Simulation summary

r²SCAN run on Ga5Ru6Np (space group #65) finished: density = 11.51 g cm⁻³, energy above the convex hull of competing phases = -3 meV per atom, cohesive energy of the solid = 5.08 eV per atom, D(E_F) = 0.58 per eV per atom
r²SCAN run on Sc2CdS4 thiospinel finished: density = 3.51 g cm⁻³, energy above the convex hull of competing phases = -21 meV per atom, cohesive energy of the solid = 4.81 eV per atom
r²SCAN run on AgSr2Ge3 (space group #69) finished: density = 5.49 g cm⁻³, energy above the convex hull of competing phases = -50 meV per atom, cohesive energy of the solid = 3.62 eV per atom, D(E_F) = 0.14 per eV per atom
r2SCAN+rVV10 run on PdMg4Y (space group #63) finished: density = 3.60 g cm⁻³, energy above the convex hull of competing phases = 34 meV per atom, cohesive energy of the solid = 2.99 eV per atom, D(E_F) = 0.54 per eV per atom
r²SCAN run on Ti2NbGa (space group Cmcm) finished: density = 6.55 g cm⁻³, energy above the convex hull of competing phases = -7 meV per atom, cohesive energy of the solid = 5.01 eV per atom, D(E_F) = 0.78 per eV per atom
r2SCAN+rVV10 run on Bi3LuPr2 (space group #164) finished: density = 9.14 g cm⁻³, energy above the convex hull of competing phases = 8 meV per atom, D(E_F) = 0.12 per eV per atom
r2SCAN+rVV10 run on Ga2BaSe2S2 (space group #66) finished: density = 4.37 g cm⁻³, energy above the convex hull of competing phases = 11 meV per atom, cohesive energy of the solid = 4.17 eV per atom
r2SCAN+rVV10 run on Hg3Sb2As4 (space group #15) finished: density = 8.14 g cm⁻³, energy above the convex hull of competing phases = 44 meV per atom, cohesive energy of the solid = 2.19 eV per atom, D(E_F) = 0.13 per eV per atom
r²SCAN run on Ga2Co5Sm2 (space group #166) finished: density = 8.82 g cm⁻³, energy above the convex hull of competing phases = 105 meV per atom, D(E_F) = 0.56 per eV per atom
rev-vdW-DF2 run on In2YSe4 (space group #166) finished: density = 5.09 g cm⁻³, energy above the convex hull of competing phases = 95 meV per atom, D(E_F) = 0.52 per eV per atom
r²SCAN run on Ni16Mn15Y (space group #225) finished: density = 7.47 g cm⁻³, energy above the convex hull of competing phases = 41 meV per atom, cohesive energy of the solid = 4.23 eV per atom, D(E_F) = 0.53 per eV per atom
r²SCAN run on L12 Pt3Cu (space group Pm-3m) finished: density = 18.67 g cm⁻³, energy above the convex hull of competing phases = -17 meV per atom, cohesive energy of the solid = 5.37 eV per atom, D(E_F) = 0.79 per eV per atom